DFT results

| Compound | Method | Remark | Result |
|---|---|---|---|
| magnesium (10-10)/lanthanum oxyselenide (01-11) | r2SCAN+rVV10 | this method failed a lab check: work of separation | work of separation per unit area 0.690 J/m^2 |
| magnesium hydroxide/bismuth telluroiodide vdW heterojunction | r2SCAN+rVV10 | - | binding energy E_b 11.2 meV/Å^2; interlayer distance 2.56 Å; interface dipole Δ -0.118 eV |
| GaAs₀.₆₂₅Sb₀.₃₇₅/AlAs₀.₂₅Sb₀.₇₅ interface (substrate: GaAs₀.₆₂₅Sb₀.₃₇₅(110)) | HSE06 + spin-orbit coupling | - | barrier height for electrons going from GaAs₀.₆₂₅Sb₀.₃₇₅ to AlAs₀.₂₅Sb₀.₇₅ 0.0310 eV; barrier height for holes going from GaAs₀.₆₂₅Sb₀.₃₇₅ to AlAs₀.₂₅Sb₀.₇₅ 0.0110 eV; computed band gap E_g of GaAs₀.₆₂₅Sb₀.₃₇₅ 0.757 eV; computed band gap E_g of AlAs₀.₂₅Sb₀.₇₅ 0.799 eV |
| R3m InSe(0001) on F-43m InP(111)A, fit 2 | r2SCAN+rVV10 with HSE06 band edges | - | barrier height for holes going from InSe to InP 0.491 eV; barrier height for electrons going from InP to InSe 0.233 eV |
| osmium (0001)/yttrium oxyfluoride (0001) (rhombohedral oxyfluoride type) | r2SCAN+rVV10 with HSE06 band edges | - | E_c − E_F at the interface 3.31 eV |
| SrCaSn (001)/trigonal germanium dioxide (10-10) | r2SCAN+rVV10 | - | closest atomic contact across the interface 2.11 Å |
| rock-salt niobium nitride (100)/cesium bromide (110), fit 2 | r2SCAN+rVV10 | this method failed a lab check: work of separation | work of separation per unit area 0.464 J/m^2 |
| aluminum (111)/BaMg₂P₂ (0001) | r2SCAN+rVV10 | this method failed a lab check: work of separation | work of separation per unit area 0.876 J/m^2 |
| lead iodide (0001)/tetragonal barium titanate (210) | r2SCAN+rVV10 | - | work of separation per unit area 0.331 J/m^2; closest atomic contact across the interface 2.89 Å; interface dipole Δ 0.323 eV |
| silver (100)/cobalt(II) fluoride (110) | r2SCAN+rVV10 | this method failed a lab check: work of separation | work of separation per unit area 0.725 J/m^2 |
| titanium dioxide (101) [I4₁/amd]/tin diselenide (0001) | r2SCAN+rVV10 | - | work of separation per unit area 0.274 J/m^2; closest atomic contact across the interface 2.92 Å; interface dipole Δ 0.138 eV |
| Cu₂HgSiS₄ (010) contacted by vanadium diboride (10-11) | r2SCAN+rVV10 with HSE06 band edges | this method failed a lab check: a barrier's change between two metals on one substrate | E_c − E_F at the interface 0.0416 eV; E_F − E_v at the interface 1.60 eV |
| aluminum phosphide (110)–cobalt disilicide interface | r2SCAN | - | interfacial energy per unit area (γ_int) 1.51 J/m^2 |
| bismuth (0001)/1L antimony telluride junction | r2SCAN+rVV10 with HSE06 band edges | this method failed a lab check: a barrier's change between two contacts, against spectra | E_c − E_F at the interface -0.237 eV; E_F − E_v at the interface 0.971 eV |
| cubic hafnium oxide (110)/calcium pyrotantalate (110) | r2SCAN+rVV10 | - | work of separation per unit area 2.00 J/m^2; closest atomic contact across the interface 1.94 Å; interface dipole Δ -0.722 eV |
| dirhodium phosphide (110)/tetragonal lead titanate (100), fit 2 | r2SCAN+rVV10 | this method failed a lab check: work of separation | work of separation per unit area 1.24 J/m^2 |
| lanthanum fluorosulfide (001)/magnesium oxide (100) | r2SCAN+rVV10 | - | work of separation per unit area 0.389 J/m^2; closest atomic contact across the interface 2.89 Å; interface dipole Δ 0.0945 eV |
| iridium triarsenide (100) deposited on magnesium oxide (100) | r2SCAN+rVV10 with HSE06 band edges | - | barrier height for holes going from IrAs₃ to MgO 2.05 eV; barrier height for electrons going from MgO to IrAs₃ -3.91 eV |
| bismuth selenide (0001) contacted by aluminum (111) | r2SCAN+rVV10 with HSE06 band edges | this method failed a lab check: a barrier's change between two metals on one substrate | E_F − E_v at the interface 1.20 eV |
| V₃Sb (100)/titanium (0001) | r2SCAN+rVV10 | - | work of separation per unit area 4.20 J/m^2; closest atomic contact across the interface 2.18 Å; work function of V₃Sb minus that of Ti -1.02 eV |
| KSmS₂ (0001) deposited on trigonal lanthanum oxide (0001) | r2SCAN+rVV10 with HSE06 band edges | 4f levels left out | barrier height for holes going from KSmS₂ to La₂O₃ 3.20 eV; barrier height for electrons going from La₂O₃ to KSmS₂ 1.01 eV |
| Fm-3m PbS(100) on Pm-3m SrTiO3(100) | r2SCAN+rVV10 | - | work of separation per unit area 0.625 J/m^2; closest atomic contact across the interface 2.62 Å; interface dipole Δ -0.0591 eV |
| strontium stannate/SrHf₀.₂₅Sn₀.₇₅O₃ interface (substrate: LaScO₃(001)) | a dielectric-dependent hybrid + spin-orbit coupling | this method failed a lab check: barrier for electrons | barrier height for electrons going from SrSnO₃ to SrHf₀.₂₅Sn₀.₇₅O₃ 1.05 eV |
| In₀.₅₆₂₅Al₀.₁₈₇₅Ga₀.₂₅As₀.₈₁₂₅P₀.₁₈₇₅/In₀.₆₂₅Ga₀.₃₇₅As interface (substrate: InP(001)) | HSE06 + spin-orbit coupling | - | barrier height for electrons going from In₀.₅₆₂₅Al₀.₁₈₇₅Ga₀.₂₅As₀.₈₁₂₅P₀.₁₈₇₅ to In₀.₆₂₅Ga₀.₃₇₅As -0.292 eV; barrier height for holes going from In₀.₅₆₂₅Al₀.₁₈₇₅Ga₀.₂₅As₀.₈₁₂₅P₀.₁₈₇₅ to In₀.₆₂₅Ga₀.₃₇₅As -0.190 eV; computed band gap E_g of In₀.₅₆₂₅Al₀.₁₈₇₅Ga₀.₂₅As₀.₈₁₂₅P₀.₁₈₇₅ 1.02 eV; computed band gap E_g of In₀.₆₂₅Ga₀.₃₇₅As 0.536 eV |